First-principles data

Formula, Space group, Theory, Result
C5H5CoN7O2, P21/c, r²SCAN+rVV10, μ_Co 2.53 μ_B
MgZr2Cu2, P42/mnm, DFT-r2SCAN, μ_Cu 0.05 μ_B